Calculated properties

interstitial molecular O2 in low-density amorphous InGaZnO4 (ρ = 4.75 g/cm³); DFT-HSE06 (remark: a learned potential made the glass; not checked against measurements, and a related check on crystals missed); standard deviation over sites beside voids of the transition level (0/-2) 0.18 eV; standard deviation over sites beside voids of the transition level (0/-1) 0.26 eV; standard deviation over sites beside voids of the transition level (-1/-2) 0.20 eV